Calculated properties

According to DFT (LDA), Mg/V co-substituted wurtzite AlN with cation-site fractions of 16.7% Mg and 8.33% V (stress-free, one quasi-random Al36Mg8V4N48 cell) (remark: not checked against measurements) has a unit-cell dimension a of 3.137 angstrom and a lattice constant c of 4.969 angstrom.
According to B2GP-PLYP-D3(BJ)//ωB97X-D3(BJ), the gas-phase dissociative ionization e⁻ + SnMe2(CF3) → SnMe(CF3) + CH3⁺ + 2 e⁻ (remark: not checked against measurements) has a thermochemical onset at 0 K of 11.29 eV.
At the optB88-vdW//rev-vdW-DF2 level, MoCl4* on O-precovered Mo(110), 6.2 O nm⁻² (1.12 nm² cell) (remark: the same calculation in rev-vdW-DF2 missed its lab check on clean surfaces; the layer rearranges into a higher form than its reference, and a lower one may exist; it may split as it lands) shows a binding energy to the surface (negative if bound) of -4.54 eV.
At the r²SCAN+rVV10 level, octafluorocyclobutane adsorbed on Si(111), with one H on each top Si atom (coverage 0.87 per nm², intact) shows a distortion energy of the surface on adsorption of 0.00 eV, an energy cost of distorting the adsorbate from its free geometry to its adsorbed geometry of 0.01 eV, an interaction energy (E_int) of the distorted fragments, adsorbate and surface of -0.24 eV and a nonlocal dispersion component of E_ads of -0.21 eV.
According to r²SCAN+rVV10//rev-vdW-DF2, the elementary step CH3C(O)CHCCHC* + O* → CH2C(O)CHCCHC* + OH* on Ir(111) (remark: the same calculation in rev-vdW-DF2 missed its lab check; the barrier may be too low, as DFT didn't follow the whole path) has an activation barrier from reactants adsorbed at infinite separation of 1.06 eV.
According to transition-state theory on r²SCAN+rVV10, the reaction HfCl4 → HfCl3* + Cl* at a full inhibitor layer of p-toluidine (bound by toluidine → C7H8N* + ½ H2; 2.0 per nm²) on bare W(110) (1.48 nm² cell, gas at 10 Pa) (remark: not checked against measurements; an unconfirmed saddle; the product can fall back, so it assumes a further step that takes 1 s; with estimated vibrations) has a log10(r_net / s⁻¹) per site at 150 °C, competing reactions neglected of -7.0, a log10(r_net / s⁻¹) per site at 250 °C, competing reactions neglected of -6.9 and a log10(r_net / s⁻¹) per site at 350 °C, competing reactions neglected of -8.0.
At the DFT (r2SCAN) level, V_Ti-mediated Ru_Ti diffusion in Ti2CN (I4_1/amd, tetragonal) (an ordered alloy) (remark: this method missed its lab check) shows an activation energy for diffusion with a frozen-in vacancy concentration of 3.83 eV.
At the rev-vdW-DF2 on r²SCAN+rVV10 geometries level, one W atom on free-standing monolayer 1H-WS2 with a vacancy of one W and all its six S neighbours (remark: the same calculation in r2SCAN+rVV10 missed its lab check; includes a lasting relaxation of the sheet; the empty opening is metastable) shows an adsorption energy at the most stable site, relative to the isolated atom (positive = bound) of 9.29 eV, an energy at the penetration transition state, referenced to the free atom of -8.86 eV, an energy relative to an adatom on the pristine sheet at its deepest site of -7.67 eV and an energy relative to an adatom on the pristine sheet at the transition state for passing through of -7.23 eV.
According to CCSD(T)//ωB97X-D3(BJ), the gas-phase ion-pair formation e⁻ + MoMeF → MoMe⁺ + F⁻ + e⁻ (remark: not checked against measurements) has a thermochemical onset at 0 K of 9.17 eV.
At the DFT-PBEsol level, Ti at the Mo(110)/Ru(0001) coincidence interface (one solute atom per 1.05 nm², matched at 15:16 surface cells, rotated by 24.7°, Ru strained by 3% and 0.9%) (remark: not checked against measurements; an idealized interface, with no sites tried inside the Ru) shows a solute segregation energy to the lowest-energy site from a substitutional site in bulk Mo (negative if bound) of -0.04 eV.
At the DFT (r2SCAN) level, an O atom (bonded to 3 In; 3.77 Å from the defect) at interstitial H (charge -1; as a hydroxyl; nearest metals Zn at 2.6 Å, In at 2.8 Å, In at 2.8 Å, Zn at 2.9 Å and Zn at 3.1 Å) in underdense amorphous InGaZnO4 of density 4.75 g/cm³ (remark: such values missed their lab check; a learned potential made the glass; it may ionize in a larger cell; metals trap two of the electrons, and in HSE06 such forms are almost never as stable as charge +1) shows an electric quadrupole coupling constant C_Q of the O-17 nucleus of 6.08 MHz and an EFG asymmetry parameter η of 0.64.
At the RPBE-D3//r²SCAN+rVV10 level, adsorbed SiHCl3 on a dried amorphous SiO2 surface having strained, exposed Si atoms and 1.4 free OH groups per nm² (coverage 0.69 per nm², intact) (remark: the same calculation in r2SCAN+rVV10 missed its lab check; one small patch, and a learned potential made the glass; the surface is metastable, as it has a lower form; at best metastable, as a reacted form is lower in r2SCAN+rVV10) shows a ΔE_ads (negative means binding) of -0.51 eV.
At the HSE06 on r²SCAN geometries level, the 90° Lomer dislocation in aluminum arsenide (F-43m, cubic) (Burgers vector 1/2⟨110⟩, line along ⟨110⟩, glide plane (001), core structure: 5/7 ring, dipole array with cores 20 Å apart) (remark: this method missed its lab check; the crystal between the cell's cores is strongly sheared) shows an energy of the highest occupied state above the bulk valence band maximum, taken over both cores, for a bulk band gap of 2.09 eV of 0.64 eV and a lowest unoccupied state above the bulk valence band maximum, over both dislocation cores, for a bulk band gap of 2.09 eV of 1.84 eV.
At the DFT (LDA) level, wurtzite AlN with 33.3% Lu on the cation sublattice ((0001) film at -1% biaxial strain, one quasi-random Al32Lu16N48 cell) (remark: not checked against measurements) shows a static dielectric constant perpendicular to c at fixed strain of 9.54 and an ε_∥(0) for E ∥ c at fixed strain of 12.01.
According to r²SCAN+rVV10, the etch step (*Ge)2(*GeH)GeH + H2O(g) → (*Ge)2GeH(OH) + *GeH2 (H2O breaking the Ge-Ge dimer bond) on H-terminated Ge(100)-(2×1) (one H per dimer atom) (1.28 nm² cell) (remark: this method missed its lab check on barriers) has an intrinsic activation barrier (referenced to the adsorbed reactants) of 1.31 eV, a ΔE_TS vs. isolated reactants of 1.11 eV, a backward barrier of 1.05 eV and an overall barrier height (largest energy of any state relative to any preceding state) of 1.31 eV.
At the rev-vdW-DF2 level, chain-C6 adsorbed on Si-terminated PtSi(011) (axes b < a < c) (chain-C6: a chain of bare carbon atoms) shows a minimum bond length from adsorbed-species carbon to surface silicon of 1.80 angstrom and a r_max(C–C), adsorbate-internal bonds of 1.33 angstrom.
According to r²SCAN+rVV10, the reaction C4H10O3P* + H* → BuPO3H2 at a full inhibitor layer of butylphosphonic acid (bound by BuPO3H2 + OH* → PC4H10O3* + H2O; 5.4 per nm²) on a-Al2O3 (7.2 OH/nm²) (1.11 nm² cell) (remark: this method missed its lab check on layers' densities and losses; a higher saddle may lie on the way; one patch of a glass that a learned potential made; the slab has a lower form) has an activation energy of 1.22 eV.
At the r²SCAN+rVV10//PBE0-D3(BJ) level, the gas-phase reaction CH3NHCN → CH3 + NHCN shows an enthalpy change for the reaction at 298 K of 277.4 kJ mol⁻¹.
At the r²SCAN+rVV10//rev-vdW-DF2 level, SiI2CH2CHCH2 on MnP-type RhSi(011), Si-terminated, in the b < a < c axis setting (remark: the same calculation in rev-vdW-DF2 missed its lab check; some starts fell apart, so it may be short-lived) shows a formation energy w.r.t. CH4(g) + SiH4(g) + HI(g) + H2(g) of -0.73 eV.
At the DD-PBE0 on HSE06 geometries level, a C_O-C_O pair in monoclinic hafnium oxide (P2_1/c, monoclinic) (charge -1, spin 1/2, on the O site with 4 Hf at a mean 2.20 Å and the O site with 3 Hf at a mean 2.08 Å, about C1 symmetry) shows a total spin population on the C atoms of 0.61 electrons, a total spin population on the Hf atoms of 0.23 electrons and a total spin population on the O atoms of 0.16 electrons.
According to ωB97M-V//ωB97X-D3(BJ), the gas-phase dissociative electron attachment e⁻ + TiCp2Cl2 → TiCpCl2 + Cp⁻ (remark: not checked against measurements) has a thermochemical onset at 0 K of 0.37 eV.
According to r²SCAN-D4//ωB97X-D3(BJ), the gas-phase dissociative ionization e⁻ + Co(SiCl3)(CO)4 → Co(SiCl3)(CO)3⁺ + CO + 2 e⁻ (remark: not checked against measurements; the double hybrid and the other functionals disagree) has a thermochemical onset at 0 K of 9.64 eV.
According to ωB97M-V//ωB97X-D3(BJ), the gas-phase dissociative electron attachment e⁻ + Ni(MeCp)F → NiF⁻ + MeCp (remark: not checked against measurements; a ground state's spin is unsure; an electronic state is unsure) has a thermochemical onset at 0 K of 2.06 eV.
At the r²SCAN+rVV10 level, one zinc atom on an unsupported 1H-WS2 monolayer with two neighbouring sulfur vacancies on the upper side (at the transition state for passing through) shows a z coordinate relative to the sheet's mid-plane of -0.58 angstrom, a Bader charge on the Zn atom of 0.26 e, a Hirshfeld atomic spin moment, Zn of 0.00 μB, a total spin moment of the cell of 0 μB, a minimum Zn–S separation of 2.15 angstrom and a minimum Zn–W separation of 2.37 angstrom.
At the rev-vdW-DF2 level, the reaction CH3CHC* → CH2CHC* + H* on Si-terminated NiSi2(111) (remark: this method missed its lab check) shows a transition-state energy relative to the adsorbed reactant of 1.08 eV.
According to PBE0-D3(BJ)//ωB97X-D3(BJ), gaseous MoOCl(NH2)⁻ (doublet, anion of: amidochlorooxomolybdenum) has an electronic energy of the quartet relative to the doublet of 0.13 eV.
According to r²SCAN+rVV10, the reaction IiPr → C9H15N2* + H* (by C-H scission; IiPr = 1,3-diisopropylimidazol-2-ylidene) on pristine Ru(0001) (1.01 nm² cell) (remark: crowded by its periodic images) has a d_TS(C–H) of the bond cleaved in the reaction of 1.54 angstrom, a lower bound on the magnitude of the imaginary vibrational frequency at the transition state of 1042 1/cm and a zero-point energy correction to the transition-state energy relative to the separated reactants of -0.27 eV.
According to HSE06 on r²SCAN geometries, InGaZnO4 (R3m) containing 1.4×10²¹ cm⁻³ of Sb_Ga defects (11.1% of Ga sites) (crystal with Ga and Zn in separate layers, periodic array of neutral dopants, at the undoped r2SCAN lattice, no spin-orbit coupling) (remark: not checked against measurements; the conduction band edge is ill-defined) has a doping-induced energy shift of the bottom level of the split CB edge manifold of -1.208 eV, a spectral weight (split conduction band edge, lowest level) of 55 %, an E(2nd-lowest split CBM level, doped) − E_CBM(undoped) of 0.813 eV and an unfolded spectral weight of the second-lowest component of the split conduction band minimum of 44 %.
At the scalar-relativistic Hartree-Fock level, an isolated Ni⁰–Ge⁰ atom pair (lowest electronic state found, head-on collision, by centre-of-mass energy) (remark: not checked against measurements) shows a turning-point distance for a collision energy of 1 eV of 1.999 angstrom, a turning-point distance for a collision energy of 3 eV of 1.814 angstrom, a turning-point distance for a collision energy of 10 eV of 1.513 angstrom, a turning-point distance for a collision energy of 30 eV of 1.259 angstrom, a turning-point distance for a collision energy of 100 eV of 0.999 angstrom and a turning-point distance for a collision energy of 300 eV of 0.781 angstrom.
At the HSE06-D3(BJ)//r²SCAN+rVV10 level, the reaction In* + 3 F* + 3 CH4(g) → In vacancy + In(CH3)3(g) + 3 HF(g) at a top In atom (originally bonded to 3 O and 3 F) on fluorinated (111) surface of cubic bixbyite In2O3, 3.4 F atoms/nm² (1.78 nm² cell) (remark: r2SCAN+rVV10 missed its lab check on which materials etch) shows an overall reaction energy per atom removed of 8.47 eV.
According to DFT (r2SCAN), an O atom (bonded to 2 Ga and 2 Zn; to 2 Ga and 1 Zn without the defect; 3.43 Å from the defect) at an O vacancy (charge +2; the missing O was bonded to 1 Ga and 3 Zn; nearest metals Zn at 2.0 Å, Zn at 2.5 Å, Zn at 2.7 Å, Ga at 2.8 Å and Ga at 3.1 Å) in amorphous In-Ga-Zn oxide (In:Ga:Zn = 1:3:6) (remark: such values missed their lab check; a learned potential made the glass; includes a lasting rearrangement of the glass) has an electric quadrupole coupling constant C_Q of the O-17 nucleus of 3.66 MHz and an EFG asymmetry parameter η of 0.07.
At the ωB97M-V//ωB97X-D3(BJ) level, the gas-phase EI fragmentation pathway Co(SiCl3)(CO) + e⁻ → [Co(CO)]⁺ + SiCl3 + 2e⁻ (remark: not checked against measurements) shows a thermochemical onset at 0 K of 9.74 eV.